Relaxed structures from a DFT study of the aqueous equilibrium [Hg(C2H5NO2)(OH)(H2O)]⁺ ⇌ [Hg(C2H4NO2)(OH)] + H2O + H⁺; ligand, in any protonation state: glycinate

They can include metastable forms and fragments. Learned potentials proposed many of the starting structures.

A dissolved species (2 C, 5 H, 1 Hg, 1 N and 3 O atoms, singlet), relaxed in B3LYP-D4 in a continuum of water:
12
pbc="F F F"
Hg -0.367 -0.135 1.643
N 0.013 1.096 -0.04
C 0.546 0.372 -1.219
C -0.104 -1.003 -1.448
O -0.727 -1.535 -0.485
O 0.069 -1.51 -2.579
H 0.652 1.85 0.232
H -0.879 1.546 -0.274
H 1.623 0.21 -1.064
H 0.415 0.993 -2.116
O -0.717 -1.225 3.293
H -0.523 -0.66 4.058

A dissolved species (2 C, 7 H, 1 Hg, 1 N and 4 O atoms, singlet), relaxed in B3LYP-D4 in a continuum of water:
15
pbc="F F F"
Hg -1.309 1.091 0.287
N -0.793 -0.935 0.074
C 0.358 -1.436 0.869
C 1.719 -1.03 0.287
O 1.749 -0.552 -0.883
O 2.712 -1.251 1.019
H -1.631 -1.48 0.305
H -0.607 -1.096 -0.925
H 0.268 -1.085 1.904
H 0.319 -2.537 0.877
O -1.855 3.002 0.531
O 0.539 1.76 -1.614
H -2.59 3.013 1.166
H 0.104 1.623 -2.469
H 1.017 0.914 -1.431

A dissolved species (2 C, 9 H, 1 Hg, 1 N and 5 O atoms, singlet), relaxed in B3LYP-D4 in a continuum of water:
18
pbc="F F F"
Hg -1.217 0.832 -0.774
N -0.487 -1.149 -0.935
C -0.005 -1.779 0.319
C 1.297 -1.126 0.807
O 2.122 -0.769 -0.078
O 1.443 -0.997 2.049
H -1.235 -1.718 -1.345
H 0.278 -1.135 -1.62
H -0.789 -1.712 1.081
H 0.205 -2.843 0.119
O -2.036 2.67 -0.681
O -0.527 1.176 1.893
O 1.419 1.713 -1.095
H -2.596 2.777 -1.467
H -1.336 1.003 2.398
H 0.094 0.474 2.171
H 1.583 1.731 -2.05
H 1.789 0.853 -0.791

A dissolved species (2 C, 7 H, 1 Hg, 1 N and 4 O atoms, singlet), relaxed in B3LYP-D4 in a continuum of water:
15
pbc="F F F"
Hg 0.004 -1.433 -0.248
N 1.244 0.213 0.287
C 1.139 1.387 -0.608
C -0.295 1.687 -1.077
O -1.156 0.766 -0.993
O -0.49 2.832 -1.548
H 2.219 -0.099 0.345
H 0.967 0.468 1.241
H 1.746 1.193 -1.504
H 1.549 2.272 -0.101
O -1.061 -3.077 -0.742
O -1.419 -0.807 2.031
H -0.427 -3.762 -1.007
H -1.996 -0.1 1.699
H -2.024 -1.54 2.224

A dissolved species with 12 outer waters (2 C, 31 H, 1 Hg, 1 N and 16 O atoms, singlet), relaxed in B3LYP-D4 in a continuum of water:
51
pbc="F F F"
Hg 1.546 -0.318 -0.335
N 2.823 1.296 0.15
C 2.481 2.588 -0.477
C 0.978 2.855 -0.606
O 0.198 1.855 -0.621
O 0.62 4.047 -0.74
H 3.793 1.03 -0.1
H 2.779 1.385 1.183
H 2.894 2.607 -1.498
H 2.946 3.406 0.09
O 0.423 -1.907 -0.894
O 0.447 -0.279 2.287
H 0.813 -2.713 -0.479
H -0.422 0.068 1.995
H 0.321 -1.231 2.507
O -3.518 2.186 -0.983
H -3.116 1.709 -0.229
H -3.05 3.055 -0.982
O -2.051 4.543 -1.058
H -2.271 5.182 -0.364
H -1.087 4.342 -0.927
O 2.356 1.503 3.006
H 3.005 1.094 3.597
H 1.654 0.818 2.878
O -2.098 -1.693 0.038
H -1.163 -1.795 -0.291
H -2.662 -1.864 -0.751
O -0.941 -1.349 -3.238
H -0.398 -1.62 -2.462
H -1.124 -0.389 -3.086
O -2.418 -3.309 2.171
H -2.646 -4.2 1.867
H -2.367 -2.755 1.345
O 1.465 -4.019 0.566
H 1.033 -3.739 1.409
H 1.09 -4.89 0.367
O -3.376 -2.232 -2.369
H -4.039 -1.581 -2.645
H -2.531 -1.935 -2.797
O -1.475 1.31 -2.751
H -2.32 1.503 -2.289
H -0.81 1.539 -2.063
O 0.189 -2.99 2.778
H 0.399 -3.298 3.673
H -0.778 -3.184 2.64
O -1.84 0.855 0.985
H -1.148 1.265 0.421
H -1.995 -0.039 0.589
O 5.477 0.531 -0.714
H 6.184 1.112 -0.393
H 5.73 -0.352 -0.401

A dissolved species with 12 outer waters (2 C, 29 H, 1 Hg, 1 N and 15 O atoms, singlet), relaxed in B3LYP-D4 in a continuum of water:
48
pbc="F F F"
Hg 0.689 0.941 1.549
N 1.185 2.082 -0.16
C 0.971 1.4 -1.451
C 1.453 -0.05 -1.461
O 1.654 -0.626 -0.359
O 1.57 -0.593 -2.594
H 2.195 2.326 -0.081
H 0.658 2.959 -0.139
H 1.479 1.959 -2.249
H -0.105 1.383 -1.679
O 0.358 -0.015 3.297
H -0.527 0.288 3.599
O 4.241 2.69 -3.082
H 3.968 3.572 -3.378
H 3.69 2.061 -3.615
O 0.776 -3.122 0.166
H 1.504 -3.762 0.204
H 1.205 -2.251 -0.037
O -2.501 2.476 1.668
H -2.294 1.725 1.057
H -3.396 2.761 1.43
O -0.16 -2.771 -2.49
H 0.542 -2.102 -2.653
H 0.049 -3.083 -1.583
O 2.709 0.935 -4.533
H 2.256 0.354 -3.87
H 3.248 0.335 -5.069
O -2.093 -0.84 -2.127
H -1.931 -0.205 -2.841
H -1.429 -1.56 -2.273
O -1.721 0.224 0.377
H -1.827 -0.125 -0.541
H -2.109 -0.458 0.972
O -2.304 0.796 3.826
H -2.696 1.124 4.649
H -2.453 1.498 3.145
O -2.73 -1.508 2.319
H -2.69 -0.764 2.962
H -1.886 -2.006 2.468
O 3.99 2.435 -0.358
H 4.416 3.214 0.028
H 4.091 2.543 -1.337
O -4.933 -3.12 2.643
H -4.134 -2.544 2.563
H -4.901 -3.46 3.549
O -0.256 -2.609 2.722
H 0.061 -1.691 2.929
H 0.117 -2.816 1.836

A dissolved species with 12 outer waters (2 C, 33 H, 1 Hg, 1 N and 17 O atoms, singlet), relaxed in B3LYP-D4 in a continuum of water:
54
pbc="F F F"
Hg 0.282 0.917 -0.918
N 0.864 -1.086 -1.13
C 1.753 -1.593 -0.069
C 2.875 -0.623 0.311
O 2.743 0.595 0.056
O 3.864 -1.137 0.916
H -0.013 -1.635 -1.145
H 1.341 -1.191 -2.048
H 1.16 -1.773 0.84
H 2.188 -2.551 -0.387
O -0.406 2.796 -0.717
O -1.567 -0.364 1.485
O -3.083 -0.345 -2.481
H -0.96 2.992 -1.509
H -1.989 0.488 1.23
H -1.672 -0.962 0.712
H -3.806 -0.733 -2.996
H -3.483 0.432 -2.016
O 4.779 -3.537 0.087
H 4.406 -2.691 0.451
H 4.322 -4.243 0.568
O 2.555 -1.449 -3.395
H 2.163 -1.72 -4.239
H 3.112 -2.218 -3.113
O -4.036 1.883 -1.23
H -3.659 2.034 -0.334
H -4.999 2.084 -1.179
O 4.124 -3.551 -2.576
H 3.681 -4.396 -2.747
H 4.339 -3.568 -1.608
O 0.483 1.177 2.582
H -0.087 0.476 2.197
H 1.125 0.729 3.181
O -1.403 2.922 3.466
H -1.856 2.547 4.236
H -0.673 2.283 3.258
O -1.828 -2.013 -0.764
H -2.351 -1.462 -1.404
H -2.297 -2.857 -0.69
O 4.754 0.352 2.98
H 5.486 -0.125 3.399
H 4.524 -0.18 2.173
O -2.467 2.246 0.984
H -1.697 2.527 0.423
H -2.252 2.564 1.891
O 2.363 0.109 4.303
H 2.245 -0.833 4.495
H 3.253 0.172 3.872
O -6.744 2.411 -1.21
H -6.948 3.341 -1.021
H -7.225 1.914 -0.529
O -2.244 3.285 -2.777
H -2.076 2.753 -3.569
H -2.962 2.805 -2.296
